First-principles data

An O atom (neighbours In at 2.07 Å (which has 5 O), In at 2.08 Å (4 O), In at 2.19 Å (6 O); 2.3 Å from the defect) at an O vacancy holding one H (charge +1; as H on metal; the missing O was bonded to 2 In and 1 Ga; nearest metals Ga at 1.8 Å, In at 2.2 Å, In at 2.4 Å, Ga at 3.4 Å and Zn at 3.5 Å) in amorphous In-Ga-Zn-O (In:Ga:Zn = 3:1:2) was studied in HSE06 ΔSCF on r²SCAN geometries (remark: not checked against measurements; a learned potential made the glass; without the cell's charged background, about 0.2 eV higher per unit of positive charge), where its oxygen 1s core-level binding energy minus its mean value in the film without defects equals -0.20 eV.

A Sn-for-Zr substitution in m-zirconia (charge -2, atom: O with 3 Zr at 2.11 to 2.19 Å and 1 Sn at 2.60 Å, 2.6 Å from the defect) was studied in HSE06 ΔSCF on r²SCAN geometries (remark: such values missed their lab check), where its O 1s binding energy shift with respect to the corresponding site in the pristine bulk equals -0.98 eV and its O 1s XPS chemical shift vs. the mean of all oxygen sites in the defect-free crystal equals -0.73 eV.

An O atom (of a hydroxyl; neighbours Zn at 2.08 Å (which has 4 O), In at 2.17 Å (5 O), In at 2.31 Å (5 O); H at 1.009 Å; 1.01 Å from the defect) at interstitial H (charge +1; as a hydroxyl; nearest metals Zn at 2.4 Å, In at 2.5 Å, In at 2.6 Å, In at 2.7 Å and In at 2.7 Å) in amorphous In-Ga-Zn oxide (In:Ga:Zn = 4:1:1) was studied in LAK ΔSCF on r²SCAN geometries (remark: a learned potential made the glass; without the cell's charged background, about 0.2 eV higher per unit of positive charge), where its oxygen 1s core-level binding energy minus its mean value in the film without defects equals 1.31 eV.

An O atom (of a hydroxyl; neighbours Ga at 2.03 Å (which has 5 O), In at 2.08 Å (4 O); H at 0.981 Å; 0.98 Å from the defect) at interstitial H (charge +1; as a hydroxyl; nearest metals Ga at 2.4 Å, In at 2.7 Å, Ga at 2.8 Å, Zn at 2.9 Å and In at 3.5 Å) in InGaZnO$_4$ (amorphous, low density, 5.53 g/cm³) was studied in HSE06 ΔSCF on r²SCAN geometries (remark: a learned potential made the glass; without the cell's charged background, about 0.2 eV higher per unit of positive charge), where its oxygen 1s core-level binding energy minus its mean value in the film without defects equals 2.08 eV.

Within PBEsol ΔSCF on HSE06 geometries, an O atom (bonded to 2 Si at 1.61 to 1.62 Å with an angle of 124°; 5.0 Å into the amorphous SiO2 from the interface) in a stack of model structure 2 for the SiO$_2$-on-Si(001) system (remark: atoms' shifts narrowly missed their lab check; one small model of the interface) is found to have an O 1s core-electron binding energy shift (ΔCEBE), with the a-SiO$_2$ interior average set to zero of -0.05 eV, an O 1s BE shift due to initial-state effects, relative to the average BE inside the a-SiO$_2$ layer of -0.08 eV and a total minus initial-state O 1s core-level shift (both relative to the mean line inside the amorphous SiO$_2$) of 0.03 eV.

Within LAK ΔSCF on r²SCAN geometries, an O atom (of a hydroxyl; neighbours Zn at 1.89 Å (which has 4 O), Zn at 1.93 Å (4 O); H at 0.977 Å; 0.98 Å from the defect) at interstitial H (charge +1; as a hydroxyl; nearest metals Zn at 2.4 Å, Zn at 2.5 Å, Zn at 2.6 Å, In at 2.8 Å and In at 3.6 Å) in amorphous In-Ga-Zn-O (In:Ga:Zn = 4:2:3) (remark: a learned potential made the glass; includes a lasting rearrangement of the glass; without the cell's charged background, about 0.2 eV higher per unit of positive charge) is found to have an oxygen 1s core-level binding energy minus its mean value in the film without defects of 1.07 eV.

An O atom (bonded to 1 Al at 1.78 Å and 3 Hf at 2.02 to 2.76 Å; 2.2 Å from the defect's centre; 0.5 Å into the amorphous HfO2 from the interface) at an O vacancy (charge 0; 1.7 Å into the amorphous HfO2 from the interface) in a stack of amorphous HfO$_2$/amorphous Al$_2$O$_3$ heterostructure was studied in HSE06 ΔSCF (remark: atoms' shifts narrowly missed their lab check; one small model of the interface), where its O 1s BE shift (reference: mean peak position inside the amorphous HfO$_2$, defect absent) equals 0.61 eV.

Within LAK ΔSCF on r²SCAN geometries, an O atom (of a hydroxyl; neighbours Ga at 1.87 Å (which has 4 O), Ga at 1.95 Å (5 O); H at 1.002 Å; 1.0 Å from the defect) at interstitial H (charge +1; as a hydroxyl; nearest metals Ga at 2.4 Å, Ga at 2.4 Å, Ga at 2.7 Å, Ga at 2.7 Å and Ga at 2.7 Å) in glassy Ga$_2$O$_3$ (remark: a learned potential made the glass; without the cell's charged background, about 0.2 eV higher per unit of positive charge) is found to have an oxygen 1s core-level binding energy minus its mean value in the film without defects of 1.12 eV.

Within HSE06 ΔSCF on r²SCAN+rVV10 geometries, an O atom (in C3H9HfO3; bonded to C and Hf) of the adsorbed product of the step O-H* + Hf(OMe)4 → O-Hf(OMe)3* + MeOH on hydroxylated m-HfO$_2$(-111) slab with 2.3 singly coordinated and 2.3 bridge-bonded OH groups per nm² of surface (coverage 0.76 per nm²) (remark: not checked against measurements; the product may have lower forms) is found to have an O 1s CLS vs. the central O of C–O–Hf in gaseous Hf(OMe)4 of -0.11 eV.

Within HSE06 ΔSCF on r²SCAN geometries, a N-for-O substitution in anatase (titanium dioxide) (charge -1, atom: O with 3 Ti at 1.89 to 2.12 Å, 4.0 Å from the defect) (remark: such values missed their lab check) is found to have an E$_B$(O 1s) − E$_B$(O 1s, perfect crystal) of -0.24 eV.

An O atom (neighbours Zn at 1.89 Å (which has 4 O), In at 2.05 Å (5 O), In at 2.07 Å (6 O)) in amorphous In-Ga-Zn-O (In:Ga:Zn = 2:2:1) (defect-free, quenched sample 2) was studied in LAK ΔSCF on r²SCAN geometries (remark: not checked against measurements; a learned potential made the glass), where its oxygen 1s core-level binding energy minus its mean value in the film without defects equals -0.76 eV.

An O atom (bonded to 2 Si at 1.62 to 1.63 Å with an angle of 139°; 3.2 Å from the defect's centre; 3.5 Å into the amorphous SiO2 from the interface) at interstitial C (charge -1; spin moment 1 μB; 4.5 Å into the amorphous SiO2 from the interface) in a stack of SiO$_2$/4H-SiC(11-20) was studied in HSE06 ΔSCF (remark: atoms' shifts narrowly missed their lab check; one small model of the interface; the mean of any spin-split line), where its O 1s binding energy shift with respect to the same atom without the defect equals -0.31 eV.